Calculated properties

Crystal  Symmetry  Method  Volumetric mass density [g cm⁻³]  Average nearest-neighbor distance [angstrom]  Cell length a [angstrom]  b-axis length [angstrom]  Length of lattice vector c [angstrom]  Average of the 10 shortest interatomic distances from the Ta site [angstrom]
HfTaSi<sub>2</sub>  Pmmn  DFT-PBE  10.23  2.634  3.703  7.503  4.855  2.818